{"formula": "InGaZnO4 in the amorphous state", "case": "12 non-hydroxyl O atoms (those within 4 Å of the defect) at interstitial H (charge -1; as a hydroxyl; nearest metals Ga at 2.6 Å, Zn at 2.6 Å, Zn at 2.7 Å, In at 3.0 Å and Ga at 3.2 Å)", "xc": "r2SCAN", "remark": "not checked against measurements; a learned potential made the glass; it may ionize in a larger cell; metals trap two of the electrons, and in HSE06 such forms are almost never as stable as charge +1; includes a lasting rearrangement of the glass; without the cell's charged background, about 0.2 eV higher per unit of positive charge", "mean initial-state O 1s binding-energy shift (relative to the same atoms without the defect) [eV]": -0.14}
{"formula": "amorphous indium gallium zinc oxide with an atomic ratio of In:Ga:Zn = 2:1:1", "case": "21 non-hydroxyl O atoms (those within 4 Å of the defect) at an O vacancy holding two H (charge +2; as one H on metal and a hydroxyl; the missing O was bonded to 4 In; nearest metals In at 2.0 Å, In at 2.3 Å, In at 2.4 Å, In at 2.7 Å and In at 3.6 Å)", "xc": "r2SCAN", "remark": "not checked against measurements; a learned potential made the glass; without the cell's charged background, about 0.2 eV higher per unit of positive charge", "mean initial-state O 1s binding-energy shift (relative to the same atoms without the defect) [eV]": 0.20}